{"compound": "Ru(0001) with one hcp-bound O atom per four top-layer Ru atoms (2×2 periodicity)", "system": "C atom (in C7H9; bonded to H and 2 C, and to Ru of the surface; C-C 1.43 to 1.45 Å, C-surface Ru 2.23 Å; one of 3 alike) of the adsorbed product of the step Ru(EtCp)2 → Ru(EtCp)* + EtCp*, coverage 0.99 per nm²", "method": "r2SCAN on r2SCAN+rVV10 geometries", "remark": "the product may have lower forms", "initial-state Bader charge of C (no core hole) [e]": -0.15, "Bader charge on core-ionised C, counting the hole's positive charge [e]": -1.20, "adsorbate's uptake of Bader electrons in response to core ionisation (overstates the charge transfer)": 0.87, "max–min spread in initial-state C 1s chemical shifts among like atoms [eV]": 0.08}
{"compound": "α-quartz SiO2", "space_group": "P3221", "system": "C on O's site next to interstitial F, charge +1, atom: C with 1 F at 1.29 Å and 2 Si at 1.90 to 1.91 Å, part of the defect", "method": "r2SCAN", "ground-state partial charge on carbon from Bader analysis [e]": -0.19}
{"compound": "amorphous HfO2 with a surface OH density of 6.7 nm⁻²", "system": "C atom (bonded to 3 H and O) of intact adsorbed MeOH, coverage 0.84 per nm²", "method": "r2SCAN on r2SCAN+rVV10 geometries", "remark": "one small patch, and a learned potential made the glass", "initial-state Bader charge of C (no core hole) [e]": 0.42, "Bader charge on core-ionised C, counting the hole's positive charge [e]": -0.59, "adsorbate's uptake of Bader electrons in response to core ionisation (overstates the charge transfer)": 0.14}